DFT results

Q: What does rev-vdW-DF2 give for SiH3CH3 adsorbed on a PtSi(011) slab (axes b < a < c), Si-terminated and precovered with 15.8 Si per nm² (A = 1.58 nm²) (remark: the search may have missed a lower arrangement of the layer)?
A: The C–H bond length in the adsorbate is 1.10 Å, the C–Si bond length in the adsorbate is 1.88 Å and the longest Si-H bond length in the adsorbate is 1.50 Å.